{"formula": "In4SiS4", "sg": "Cc", "case": "Sb substituting for S (site 3 of 4), 1 in 16", "xc": "PBEsol", "average distance from the dopant atom to the nearest neighboring atom [Å]": 2.581, "volume change per atom [%]": 2.439}
{"formula": "SrMnF6", "sg": "R-3m", "case": "S substituting for F, 1 in 24", "xc": "r2SCAN", "remark": "doubtful: the run may have ended in a false, metastable or unconverged electronic or spin state", "average distance from the dopant atom to the nearest neighboring atom [Å]": 2.222}
{"formula": "Cs3YF6", "sg": "P-1", "case": "Cl substituting for F (site 1 of 3), 1 in 18", "xc": "PBEsol", "average distance from the dopant atom to the nearest neighboring atom [Å]": 2.716, "volume change per atom [%]": 2.338}
{"formula": "Ag2TeSe4", "sg": "Pbam", "case": "P_Se (2-fold site), site fraction 1/16", "xc": "r2SCAN", "average distance from the dopant atom to the nearest neighboring atom [Å]": 2.150}
{"formula": "Cs5Nb2S4Cl9", "sg": "Immm", "case": "Te_Cl (site 2 of 3), site fraction 1/18", "xc": "HSE06", "remark": "doubtful: a label or description may not fit the structure that was computed", "average distance from the dopant atom to the nearest neighboring atom [Å]": 2.873}
{"formula": "Rb2AgBr3Cl", "sg": "Amm2", "case": "Se_Cl, 12.5% Se-doped", "xc": "r2SCAN", "remark": "doubtful: the cells may differ in a second way, such as a distortion that only some of them made, so their differences needn't come from the stated change", "average distance from the dopant atom to the nearest neighboring atom [Å]": 2.593}
{"formula": "Ba4CaTa3O12", "sg": "Im-3m", "case": "C substituting for O (next to 1 Ta), 8.33% C", "xc": "r2SCAN", "average distance from the dopant atom to the nearest neighboring atom [Å]": 1.908, "volume change per atom [%]": 2.681}
{"formula": "KIBr2", "sg": "R-3m", "case": "Te_Br, site fraction 1/14", "xc": "r2SCAN", "average distance from the dopant atom to the nearest neighboring atom [Å]": 2.672, "volume change per atom [%]": -11.64}
{"formula": "Cs2VBr6", "sg": "Fm-3m", "case": "Te_Br, site fraction 1/24", "xc": "r2SCAN", "average distance from the dopant atom to the nearest neighboring atom [Å]": 2.555, "volume change per atom [%]": 1.507}
{"formula": "BaSe3", "sg": "Pc", "case": "Sb substituting for Se (site 3 of 3), 1 in 24", "xc": "PBEsol", "average distance from the dopant atom to the nearest neighboring atom [Å]": 2.546, "volume change per atom [%]": -1.173}
{"formula": "Rb3LaCl6", "sg": "R-3", "case": "Se_Cl, site fraction 1/18", "xc": "HSE06", "average distance from the dopant atom to the nearest neighboring atom [Å]": 3.042, "volume change per atom [%]": -0.158}
{"formula": "LiHTe", "sg": "Pmc21", "case": "P_Te (site 2 of 2), 25% P-doped", "xc": "PBEsol", "average distance from the dopant atom to the nearest neighboring atom [Å]": 1.443, "volume change per atom [%]": -16.94}
{"formula": "SrCrF4", "sg": "I4/mcm", "case": "S_F, site fraction 1/16", "xc": "HSE06", "average distance from the dopant atom to the nearest neighboring atom [Å]": 2.328, "volume change per atom [%]": 2.532}
{"formula": "Rb2NaTiF6", "sg": "Fm-3m", "case": "Cl substituting for F, 1 in 24", "xc": "r2SCAN", "average distance from the dopant atom to the nearest neighboring atom [Å]": 2.376, "volume change per atom [%]": 4.205}
{"formula": "Sr4CaB3N6", "sg": "Im-3m", "case": "P substituting for N, 1 in 12", "xc": "r2SCAN", "average distance from the dopant atom to the nearest neighboring atom [Å]": 1.745, "volume change per atom [%]": 4.884}
{"formula": "Ba2V3O9", "sg": "P21", "case": "Ge_O (site 7 of 9), site fraction 1/18", "xc": "r2SCAN", "remark": "doubtful", "average distance from the dopant atom to the nearest neighboring atom [Å]": 1.837, "volume change per atom [%]": 3.704}
{"formula": "HfTiN2O", "sg": "I4mm", "case": "Zr_Ti, site fraction 1/5", "xc": "r2SCAN", "remark": "doubtful", "average distance from the dopant atom to the nearest neighboring atom [Å]": 1.935}
{"formula": "Ca3TeO6", "sg": "P21/c", "case": "H substituting for O (site 2 of 3), 1 in 24", "xc": "HSE06", "remark": "doubtful: a label or description may not fit the structure that was computed", "average distance from the dopant atom to the nearest neighboring atom [Å]": 2.254}
{"formula": "In2ZrF6", "sg": "C2/m", "case": "Br_F (site 1 of 2), site fraction 1/18", "xc": "PBEsol", "average distance from the dopant atom to the nearest neighboring atom [Å]": 2.706}
{"formula": "Cs2K2ZnSb2", "sg": "R-3m", "case": "Te_Sb, site fraction 1/8", "xc": "r2SCAN", "remark": "doubtful: the k-mesh, or the interpolation on it, may be too coarse", "average distance from the dopant atom to the nearest neighboring atom [Å]": 2.595}
{"formula": "CuCNS", "sg": "P63mc", "case": "Sb_Cu, site fraction 1/8", "xc": "r2SCAN", "average distance from the dopant atom to the nearest neighboring atom [Å]": 2.214, "volume change per atom [%]": 1.796}
{"formula": "Na2Ba2UO2S4", "sg": "P-1", "case": "P_O, site fraction 1/6", "xc": "PBEsol", "average distance from the dopant atom to the nearest neighboring atom [Å]": 2.151, "volume change per atom [%]": 4.893}
{"formula": "TlInTiF6", "sg": "Cm", "case": "S_F (site 3 of 4), site fraction 1/24", "xc": "HSE06", "remark": "doubtful: a label or description may not fit the structure that was computed", "average distance from the dopant atom to the nearest neighboring atom [Å]": 2.520}
{"formula": "SrPdF6", "sg": "R-3m", "case": "Cl_F, site fraction 1/24", "xc": "PBEsol", "average distance from the dopant atom to the nearest neighboring atom [Å]": 2.232, "volume change per atom [%]": 21.80}
{"formula": "La3Al2", "sg": "P4/mbm", "case": "Ga_Al, 25% Ga-doped", "xc": "r2SCAN", "remark": "doubtful: differences from other cells or methods may come from unequal k-meshes, smearings or other settings", "average distance from the dopant atom to the nearest neighboring atom [Å]": 2.606}
{"formula": "2H-ScCuO2", "sg": "P63/mmc", "case": "Ge substituting for O, 1 in 16", "xc": "r2SCAN", "average distance from the dopant atom to the nearest neighboring atom [Å]": 2.263, "volume change per atom [%]": 1.200}
{"formula": "CuBC4N4", "sg": "P-43m", "case": "Bi substituting for C, 1 in 16", "xc": "PBEsol", "average distance from the dopant atom to the nearest neighboring atom [Å]": 1.916, "volume change per atom [%]": 5.521}
{"formula": "AgNCO", "sg": "P21/m", "case": "Be_N, site fraction 1/12", "xc": "r²SCAN+D3(BJ)", "average distance from the dopant atom to the nearest neighboring atom [Å]": 1.664, "volume change per atom [%]": 2.406}
{"formula": "MgO8Cl2", "sg": "P21/c", "case": "F_O (site 4 of 4), site fraction 1/32", "xc": "r2SCAN", "remark": "doubtful: a label or description may not fit the structure that was computed", "average distance from the dopant atom to the nearest neighboring atom [Å]": 1.888}
{"formula": "CsIF6", "sg": "R-3", "case": "Cl_F, site fraction 1/18", "xc": "PBEsol", "average distance from the dopant atom to the nearest neighboring atom [Å]": 2.671, "volume change per atom [%]": 4.311}
{"formula": "Bi3GaO6", "sg": "P21/c", "case": "N_O (site 2 of 3), site fraction 1/24", "xc": "PBEsol", "remark": "doubtful: a label or description may not fit the structure that was computed", "average distance from the dopant atom to the nearest neighboring atom [Å]": 2.244}
{"formula": "Cs2MgFeC6N6", "sg": "Fm-3m", "case": "Ga_C, site fraction 1/12", "xc": "HSE06", "average distance from the dopant atom to the nearest neighboring atom [Å]": 1.747, "volume change per atom [%]": 5.556}